Simulation summary

Fr₂CsH₃ in I4/mmm; LDA+SOC; single-crystal elastic constant C13 1.02 GPa; single-crystal elastic constant C33 33.86 GPa; single-crystal elastic constant C44 4.86 GPa; polycrystalline Poisson's ratio ν (Hill average) 0.223; speed of sound (longitudinal, polycrystalline) 2.032 km s⁻¹; polycrystalline transverse sound velocity 1.213 km s⁻¹
LaPdSi in P6̄m2; PBEsol; single-crystal elastic constant C13 79.11 GPa; single-crystal elastic constant C33 98.99 GPa; single-crystal elastic constant C44 21.69 GPa; polycrystalline Poisson's ratio ν (Hill average) 0.390; speed of sound (longitudinal, polycrystalline) 4.304 km s⁻¹; polycrystalline transverse sound velocity 1.830 km s⁻¹